Q: What does HSE06 give for Sr4H3F5 [P-43m] (remark: doubtful: it includes the strain energy of another functional's geometry)?
A: The mixing enthalpy with respect to Fm$\bar{3}$m SrF$_2$ and Fm$\bar{3}$m SrH$_2$ is 4.595 meV atom⁻¹.